With hybrid DFT (HSE06), we obtain for an O vacancy near the interface of amorphous SiO2 on amorphous InGaZnO4 (2.2 Å into the amorphous InGaZnO4 from interface 1, at a site bonded to 1 Ga + 1 In + 1 Zn) (remark: one site in one model; this method missed its lab check) an isotropic HFCC (69Ga) of the atom with the largest spin population, charge state +1 of 1829.2 MHz.